DFT results

A (001) slab of CoNi (film thickness ca. 8 Å, Miller–Bravais indices {10-11} in the hexagonal parent, Ir substitution at the outermost Co positions) was studied in r²SCAN, where its density of states within about 0.2 eV of the Fermi level equals 0.982 states/eV per atom, its spin polarisation near the Fermi level equals -67.68 % and its largest spin moment on one atom equals 1.995 μB.

Within HSE, delafossite CuAlO2 (R-3m) is found to have a lattice constant a of 2.855 Å, a lattice constant c of 16.93 Å, a density of 5.108 g/cm³, a mean distance to the nearest neighbour of 1.873 Å and a mean distance from Cu to its 2 nearest neighbours of 1.861 Å. In experiments on CuAlO2 (R-3m), a = 2.86 Å (delafossite) and the density is 5.104 g/cm³ (rhombohedral, X-ray).